Calculations on LiCePO in P4/nmm, #129 with r2SCAN yield a valence-band hole effective mass within the ab plane of 0.42 mₑ and an effective mass of holes in the c direction of 0.96 mₑ.